Computed values

| formula | space group | theory | remark | energy of mixing from TaSbO5 and VSbO5 in the Pm structure [meV/atom] |
|---|---|---|---|---|
| TaVSb2O10 | Cm | PBEsol | doubtful: it includes the strain energy of another functional's geometry | -2.516 |